{"formula": "amorphous 4:2:3 indium-gallium-zinc oxide", "case": "In atom (bonded to 6 O; to 5 O without the defect; 3.20 Å from the defect) at interstitial H (charge -1; as H on metal; nearest metals Zn at 1.7 Å, Zn at 1.8 Å, In at 2.4 Å, In at 3.2 Å and Ga at 3.2 Å)", "xc": "LAK on r²SCAN geometries", "remark": "such values missed their lab check, which had only other elements; a learned potential made the glass; usually not the lowest form at this charge; includes a lasting rearrangement of the glass", "quadrupole coupling C_Q of ¹¹⁵In [MHz]": -218}
{"formula": "Al(C2H5)3 adsorbed on Al-terminated θ-CuAl2(001) precovered with 1.1 dmap per nm²", "case": "1.83 nm² cell, dmap: 1-dimethylamino-2-propoxide", "xc": "rev-vdW-DF2", "remark": "it may split as it lands", "shortest bond from adsorbate Al to surface Al [Å]": 2.63, "shortest bond from adsorbate C to surface Al [Å]": 2.18, "longest Al-C bond length within the adsorbate [Å]": 2.31, "longest C-C bond length within the adsorbate [Å]": 1.54}
{"formula": "a-Si3N4 slab terminated by NH2 (4.3 nm⁻²) and NH (4.3 nm⁻²)", "case": "reaction Mo(CO)6 → MoC6O6(NH2)* (in which the surface's Si-N bond parts, with what it took from the surface in brackets) at a full inhibitor layer of benzenethiol (bound by PhSH + NH2* → C6H5S* + NH3; 3.4 per nm²), less one molecule per cell,, 1.16 nm² slab cell, gas phase at 10 Pa", "xc": "transition-state theory on r²SCAN+rVV10", "remark": "not checked against measurements; its edge-sharing tetrahedra may be unusually reactive; one patch of a glass that a learned potential made; the slab has a lower form; with estimated vibrations", "log10 of the prefactor of the reaction from the adsorbed state in s⁻¹ (250 °C)": 12.2, "log10 of the rate constant of the reaction from the adsorbed state in s⁻¹ (250 °C)": -2.8}
{"formula": "hydroxyl-terminated wurtzite ZnO(0001) with bridging OH at a surface density of 5.6 nm⁻²", "case": "surface Zn atom (bonded to 4 O, and to O of the adsorbate; 1.1 Å below the adsorbate-free surface's top heavy atom) beside reacted acetic acid (split into C2H3O2 (on Zn) and H (on O)), coverage = 0.92/nm2", "xc": "r²SCAN ΔSCF on r²SCAN+rVV10 geometries", "remark": "the slab has an unscreened polarization field; other products may be lower", "final-state (screening) part of the Zn 2p3/2 shift (relative to the substrate's own line) [eV]": 0.36}
{"formula": "H at an interstitial site in low-density amorphous InGaZnO4, ρ = 5.24 g cm⁻³", "case": "mean over samples, Fermi level at the conduction band minimum, against ½H2", "xc": "HISS", "remark": "a learned potential made the glass; the activation energy is too high, to judge by measurements", "lowest formation energy plus long-range migration barrier (charge +1) [eV]": 0.81}
{"formula": "otherwise hydrogen-covered silicon (110) surface", "case": "reaction SnCl2(g) → SnCl2* (addition to dangling bonds; the Sn atom bridges the two sites) at two bonded surface atoms (bare Si and bare Si), 1.25 nm² supercell", "xc": "HSE06-D3(BJ)//r²SCAN+rVV10", "remark": "not checked against measurements; one of the step's bonds has already formed", "adsorption energy before reaction (negative if bound) [eV]": -1.18}
{"formula": "4H-SiC", "sg": "P63mc", "case": "Ti on Si's site next to a vacancy of Si, 4H polytype, charge -3, spin 1/2, on the hexagonal site of Si and the quasi-cubic site of Si, about C1 symmetry, nucleus: C with 3 Si at 1.80 to 1.82 Å, 3.37 Å from the atom with the most spin", "xc": "PBEsol on HSE06 geometries", "net spin on the atom (in its Voronoi cell) [electrons]": 0.110}
{"formula": "gaseous Rh(MeCp)(CO)", "case": "name: carbonyl(methylcyclopentadienyl)rhodium", "xc": "binary-encounter-Bethe (BEB) theory on Hartree-Fock orbitals with an ωB97M-V threshold", "remark": "not checked against measurements; Hartree-Fock's electronic state may differ from DFT's; a ground state's spin is unsure", "electron-impact ionization rate coefficient (Maxwellian electrons, kT = 2 eV) [m³/s]": 1.2e-15, "electron-impact ionization rate coefficient (Maxwellian electrons, kT = 3 eV) [m³/s]": 6.6e-15, "electron-impact ionization rate coefficient (Maxwellian electrons, kT = 5 eV) [m³/s]": 3.3e-14, "electron-impact ionization rate coefficient (Maxwellian electrons, kT = 10 eV) [m³/s]": 1.5e-13}